DFT results

When Cu2Zn3HgB2Se8 (C2) is calculated with BEEF-vdW (remark: doubtful: it includes the strain energy of another functional's geometry), the formation energy referenced to the I-4 phases of CuHg2BSe4 and CuZn2BSe4 is 0.811 meV atom⁻¹.